First-principles data

## Mg₇Se₅Te₂ in R3m, -1% uniaxial strain along [11-20]
DFT-r2SCAN results
harmonic mean of the directional hole effective masses: 0.553 m₀
elastic strain energy: 0.432 meV per atom
uniaxial stress (+ tensile, − compressive): -0.484 GPa

## RbLaS2 in R-3m
DFT (LDA) results
average electron effective mass: 0.67 m₀

## CoCsS₂ in Immm
PET-OMat-S (machine-learned potential) results
remark: doubtful: it relaxed to a cell whose proportions differ from the given one's by over 8%
V/N: 28.8 A^3/atom

## LaIBr in P2₁/m
HSE06+D3(BJ) results
calculated bandgap energy: 0.00 eV